Simulation summary

When a platinum substitutional on silicon in 4H-SiC (P6_3mc) (4H polytype, charge -2, spin 1, on the hexagonal site of Si, about C3v symmetry, nucleus: Si with 4 C at 1.80 to 1.90 Å, 3.1 Å from the atom with the most spin, mean of 3 alike) is calculated with r2SCAN on HSE06 geometries (remark: the ground state is unsure; the isotropic part lacks core polarization), the isotropic ²⁹Si hyperfine parameter A_iso is -12.1 MHz and the A_dip(²⁹Si) (A∥ = A_iso + 2A_dip) is -0.67 MHz.

We ran DD-PBE0 on HSE06 geometries on a gold–manganese defect pair (Au_Si–Mn_i) in diamond cubic Si (Fd-3m) (charge +1, spin 3/2, about C3v symmetry, nucleus: Si with 4 Si at 2.33 to 2.36 Å, 6.01 Å from the atom with the most spin, mean of 3 alike) (remark: may be spin-contaminated; sensitive to the k-mesh; the isotropic part lacks core polarization) and found that its isotropic ²⁹Si hyperfine parameter A_iso is 2.51 MHz and its A_dip(²⁹Si) (A∥ = A_iso + 2A_dip) is 0.97 MHz.